Computed values

| compound | space group | case | theory | remark | work function [eV] |
|---|---|---|---|---|---|
| Mg$_2$Cd$_3$S$_5$ | No. 166 | (11$\bar{2}$0) surface plane, film 5.6 angstroms in thickness | GGA-PBEsol | doubtful | 4.69 |